Compound  Space group  System  Method  D(E) averaged from about 0.4 eV below to about 0.4 eV above EF [states/eV per atom]
hexagonal intermetallic BaIrGa2  No. 194  Pb(Ga), substituted fraction x = 1/16  optB86b-vdW  0.667